First-principles data

compound; symmetry; theory; non-dissociative H2 adsorption energy with the r2SCAN functional [eV]
TiPtSi(210); Pnma, no. 62; DFT (r2SCAN); -0.36